DFT results

ordered MgSnAs1.5P0.5 (C2, monoclinic); DFT-r2SCAN; density 4.17 g/cm³; energy above competing phases 2 meV/atom; cohesive energy 3.16 eV/atom
CaCu5-type SrCu5 (P6/mmm); DFT-r2SCAN; resistivity at 300 K of a square wire 8 nm wide in r2SCAN, with any correction for spin-orbit coupling 13.2 μΩ cm; Drude lifetime of the electrons at 300 K in r2SCAN, with any correction for spin-orbit coupling 13.8 fs; phonon-limited resistivity at 77 K by Ziman's formula in r2SCAN, with any correction for spin-orbit coupling 1.80 μΩ cm; plasma energy in r2SCAN, with any correction for spin-orbit coupling 5.88 eV; rise of the phonon-limited resistivity with temperature at 300 K in r2SCAN, with any correction for spin-orbit coupling 0.354 % per K; ratio of the highest to the lowest resistivity by direction 2.04